Calculated properties

Task: estimate the HSE06 on r²SCAN+rVV10 geometries result for a free-standing (001) film of 6 cation layers cut from monoclinic (P21/c) ZrO2 (with 2 HCl taken up on each face per 27 Å² cell) (remark: not checked against measurements; sensitive to the arrangement of H).
Answer: magnitude of the vacuum-level step across the film 0.01 eV and ionisation potential shift relative to the clean slab (measured from the bulk valence band maximum, averaged over the two faces) 1.41 eV